Simulation summary

Task: estimate the dielectric-dependent PBE0 result for amorphous Hf0.6Al0.4O1.8 on AlGaAs2 (remark: a learned potential made the glass; this method failed its lab check).
Answer: calculated insulator band gap 6.581 eV